PBE run on (100)-oriented NiPtGeSi surface (Pmn2_1, #31), 5.2-Å-thick slab (remark: doubtful: it includes the strain energy of another functional's geometry) finished: E_surf = 1.4 J m-2
r2SCAN run on (010)-oriented Sn2Ge4Se3Te3 surface (Cm, #8), 6.3-Å-thick slab finished: VBM depth below vacuum = 4.8 eV
PBE+D3(BJ) run on cuprous iodide (P4/nmm, #129), two-dimensional structure, 2 ML finished: electron affinity (EA) = 2.8 eV [measured: CuI (F-43m): electron affinity = 3 eV]
RPBE+D3 run on Ga2TeSe (P3m1, #156), substitutional As impurity at the Se site (site 2 of 4), 8.33% As doping finished: computed HOMO-LUMO gap = 0.000 eV
vdW-DF run on W2Se3S (Cm), sheet, 2 layers (remark: doubtful) finished: electron affinity (EA) = 3.7 eV
PBE run on AlBN2 (Cm, #8), neutral B interstitial, cell size N_atoms = 32 finished: maximum host-atom displacement = 1.288 Å
r²SCAN+D3(BJ) run on (110)-oriented cubic aluminum arsenide surface, 8.0-Å-thick slab finished: E_surf = 1.0 J m-2
PBEsol run on NbSb2O3 (P4/mmm) finished: N(E) within ~0.4 eV of EF = 0.394 states/eV per atom
r²SCAN+SOC run on (100)-oriented monoclinic aluminium niobate surface, 17.5-Å-thick slab finished: electron affinity (EA) = 4.3 eV
PBE0@PBE run on (010)-oriented AlInN2 surface (Pmc2_1, #26), 17.4-Å-thick slab finished: electron affinity (EA) = 3.7 eV
BLYP run on (0001)-oriented Cu3InO2 surface (R-3m, #166), 13.0-Å-thick slab (remark: doubtful: it includes the strain energy of another functional's geometry) finished: E_surf = 0.0 J m-2
r2SCAN run on AlGa3O6 (R3, #146), neutral missing Ga atom (site 1 of 3), cell size N_atoms = 40 finished: net spin magnetisation per cell = 3 μ_B, highest spin moment of any atom = 0.492 μ_B
rev-vdW-DF2 run on Mo2S2SeTe (P3m1, #156) finished: a = 3.290 Å, c-axis lattice parameter = 12.96 Å
PBE+D3(BJ) run on GeSi2C2Sn (P3m1), (11-20) surface, 5.2 Å film (remark: doubtful: it includes the strain energy of another functional's geometry) finished: E_surf = 1.2 J m-2
LDA run on Cd2ZnS2Se (Cm), (010) surface, 6.0 Å film finished: mean NN distance = 2.343 Å, vertical distance between the film's topmost and bottommost nuclei = 4.517 Å, minimum nearest-neighbour distance = 2.218 Å
PBE run on (11-20)-oriented NiVF surface (R3m, #160), 3.9-Å-thick slab finished: E_surf = 1.3 J m-2
r2SCAN run on (100)-oriented InNi2Sb surface (Pmn2_1, #31), 7.7-Å-thick slab finished: N(E) within ~0.2 eV of EF = 0.481 states/eV per atom
r²SCAN+D3(BJ)-ATM run on (110)-oriented dipotassium sodium hexafluoroaluminate surface (Fm-3m, #225), 8.6-Å-thick slab finished: computed smallest valence-to-conduction band gap at the same k-point = 6.318 eV
PBEsol run on Li7Sn2 (Cmmm), (100) surface, 9.7 Å film finished: E_vac − EF = 2.9 eV
PBEsol run on Cr2In (I4/mmm), (110) surface, 6.4 Å film finished: N(E) within ~0.2 eV of EF = 1.111 states/eV per atom
RPBE run on (100)-oriented MoW2Si6 surface (C2/m, #12), 7.8-Å-thick slab (remark: doubtful: it includes the strain energy of another functional's geometry) finished: E_surf = 2.4 J m-2
PBEsol run on Zn2SSe (P3m1, #156), substitutional P impurity at the S site (site 4 of 4), 25% P doping finished: a = 3.865 Å, c-axis lattice parameter = 25.74 Å, mean dopant–neighbour distance over the 4 closest atoms = 2.359 Å, volumetric strain based on volume per atom = 0.060 %
rSCAN run on (001)-oriented alpha-cristobalite germanium oxide surface, 12.6-Å-thick slab (remark: doubtful: it includes the strain energy of another functional's geometry) finished: E_surf = 1.7 J m-2
PET-MAD-S 1.6 (machine-learned potential) run on chalcopyrite MgSiAs2 (I-42d), neutral Li interstitial, 32-atom cell, from the pure elements finished: ΔEf = -0.4 eV